Calculated properties

SOGGA run on PbSeTeZn (No. 156), 2D sheet, 1-layer (remark: doubtful: it includes the strain energy of another functional's geometry) finished: formation enthalpy = -0.17 eV/atom
r2SCAN meta-GGA run on BaAu2Al3 (C2/m), (110) surface, 4.2 Å film finished: surface energy per unit area = 0.84 J/m^2
HSE06 hybrid DFT run on Ag5Br2F3 (100) surface (No. 12), thickness t = 10.3 Å finished: computed direct band gap = 1.537 eV
r²SCAN+SOC run on Pt2RhSc (No. 123), neutral antisite Pt on the Sc sublattice, 32-atom host supercell, chemical potentials taken from the elemental phases finished: formation energy = 3.88 eV